Calculated properties

Compound	Symmetry	Case	Functional	Remark	Result
amorphous HfO2 with 6.7 OH per nm²	-	HfCl4 adsorbed on a full inhibitor layer of (dimethylamino)trimethylsilane (bound by SiMe3(NMe2) + H* → SiC3H9* + C2H7N; 2.5 per nm²), less one molecule per cell,, 1.19 nm² cell	rev-vdW-DF2//r2SCAN+rVV10	not checked against measurements; includes a rearrangement of the surface; one patch of a glass that a learned potential made	ΔE_ads for the molecularly adsorbed state (negative = stable) -2.06 eV
amorphous phase of InGaZnO4 (3 K/ps quench)	-	O atom (bonded to 2 In, 1 Ga and 1 Zn; 2.43 Å from the defect) at interstitial H (charge +1; as a hydroxyl; nearest metals Zn at 2.4 Å, Zn at 2.4 Å, In at 2.5 Å, Ga at 2.6 Å and Ga at 2.9 Å)	HSE06 on r2SCAN geometries	such values missed their lab check; a learned potential made the glass; includes a lasting rearrangement of the glass	¹⁷O quadrupolar coupling constant C_Q -1.86 MHz
amorphous TiO2 with 4.1 OH per nm²	-	reaction Mo(MeCp)(CO)2(NO) → Mo(MeCp)(CO)(NO)* + CO (Mo(MeCp)(CO)2(NO) = dicarbonyl(methylcyclopentadienyl)(nitrosyl)molybdenum), 1.46 nm² cell, gas at 10 Pa	transition-state theory on optB88-vdW//r2SCAN+rVV10	r2SCAN+rVV10 missed its lab check on sticking probabilities; one patch of a glass that a learned potential made; with estimated vibrations	log10(k/s⁻¹) from the adsorbed state at 250 °C -1.6
cubic magnesium oxide	Fm-3m	As-for-O substitution (As_O)	HSE06 hybrid DFT	not checked against measurements	zero-phonon line for hole capture in charge state -1 3.33 eV; E_rel (h⁺ capture at q = -1) 1.02 eV; ⟨ħω⟩ (h⁺ capture, initial q = -1) 70 meV; HR factor S, lower limit (h⁺ capture, charge state -1) 14.4; classical activation energy for non-radiative capture of a hole by the defect with charge -1 1.32 eV; luminescence band maximum for radiative capture of a hole by the defect with charge -1 2.31 eV
N2H4 adsorbed on the clean, buckled-dimer Ge(100)-p(2×2) surface	-	adsorbed without dissociation, 0.78/nm²	ωB97M-V//r2SCAN+rVV10	the same calculation in r2SCAN+rVV10 missed its lab check	adsorption energy (negative if bound) -1.44 eV
L10 CdPd	-	relaxed using the r2SCAN functional	LAK	-	average Fermi velocity 12.5 ×10⁵ m/s
(benzene)(1,3-cyclohexadiene)ruthenium adsorbed on amorphous SiO2 with 2.1 OSiMe3 and 2.1 OH per nm²	-	adsorbed without dissociation, 0.69/nm²	RPBE-D3//r2SCAN+rVV10	not checked against measurements; one small patch, and a learned potential made the glass; the surface is metastable, as it has a lower form	adsorption energy (negative if bound) -0.74 eV
amorphous In-Ga-Zn oxide (In:Ga:Zn = 1:1:2)	-	Ga atom (bonded to 4 O; 2.30 Å from the defect) at an O vacancy holding two H (charge +2; as one H on metal and a hydroxyl; the missing O was bonded to 2 In and 2 Zn; nearest metals Zn at 1.8 Å, In at 2.1 Å, In at 2.4 Å, Zn at 3.0 Å and Ga at 3.4 Å)	r2SCAN meta-GGA	not checked against measurements; a learned potential made the glass; without the cell's charged background, about 0.2 eV higher per unit of positive charge; with the core hole its sign may differ	initial-state contribution to the Ga 1s binding energy shift from the average over Ga atoms in the defect-free film -0.09 eV; Ga 1s binding energy shift in the initial-state approximation, relative to the same atom without the defect 0.37 eV
zinc blende indium antimonide	-	Co-for-In substitution (Co_In), Δμi = 0 for all elements, relative to the elemental phases	rev-vdW-DF2 with HSE06 band edges	an unsure finite-size correction; not checked against measurements	E_form (EF at midgap) 1.60 eV; most stable charge state with the Fermi level at midgap -1 e
gas-phase reaction WCl5 + cyclo[OSiH2OSiH2OSiH2] → W(OSiH2OSiH2OSiH2Cl)Cl4	-	second reactant: a molecular model of a siloxane ring of three Si; surface modeled: silica	ωB97M-V//ωB97X-D3(BJ)	not checked against measurements; strong spin-orbit coupling is left out	Δ‡H at 298 K (doublet PES, referenced to separated reactants) 28.9 kJ mol⁻¹
polar orthorhombic (Pca21) HfO2 with Nb on 3.12% of the cation sites and N on 1.56% of the anion sites	-	stress-free, one quasi-random Hf31NbO63N cell	r2SCAN meta-GGA	not checked against measurements	cell length a 5.248 Å; lattice constant b 5.025 Å; unit-cell parameter c 5.059 Å
V_O near the a-HfO2/1L-MoS2 interface	-	1.1 Å into the amorphous HfO2 from interface 1, total charge +1, reaction: H in the O vacancy → the vacancy + H on a nearby anion	r2SCAN+rVV10 + transition-state theory with a kT/h prefactor	one path at one site in one model; may include a change elsewhere in the stack; not checked against measurements	decadic logarithm of the forward rate constant in 1/s, corrected for zero-point energy, at 125 °C 1.5; decadic logarithm of the forward rate constant in 1/s, corrected for zero-point energy, at 400 °C 6.4
reaction RuCp2* → Ru(Cp)* + (Cp)* on Ru(10-11)	-	-	harmonic transition-state theory on rev-vdW-DF2	this method missed its lab check on barriers; the saddle is mainly another motion than the bond's breaking	log10 of the forward rate constant in s⁻¹ at 200 °C 0.1; log10 of the forward rate constant in s⁻¹ at 300 °C 2.4; log10 of the forward rate constant in s⁻¹ at 400 °C 3.9; 300 °C reverse rate constant per site at unit coverages, log10(k/s⁻¹) -24.8; common logarithm of the reaction probability per molecule striking the surface from the gas at 300 °C -2.3
the aqueous equilibrium [SnCl3(H2O)3]⁺ + Cl⁻ ⇌ [SnCl4(H2O)2] + H2O	-	-	LC-ωPBE-D3(BJ)/SMD//B3LYP-D4 with no outer waters	the same calculation in ωB97M-V/SMD missed its lab check; the method's mean absolute error on like measurements is 8.8 log units	binding constant expressed as log10 K at 25 °C 13.6
pair of neutral H and Kr atoms in vacuum	-	lowest state found, impact parameter b = 0, vs. Ecm	scalar-relativistic CCSD(T)	not checked against measurements	minimum internuclear distance at a collision energy of 1000 eV 0.1728 Å; minimum internuclear distance at a collision energy of 3000 eV 0.0903 Å
AbA/BaB/AbA-stacked 3-layer H-MoTe2	-	registry given bottom first, anions in caps	optB86b-vdW	not checked against measurements	interlayer distance between the facing atomic planes of layers 1 and 2 from the bottom 3.409 Å; interlayer distance between the facing atomic planes of layers 2 and 3 from the bottom 3.409 Å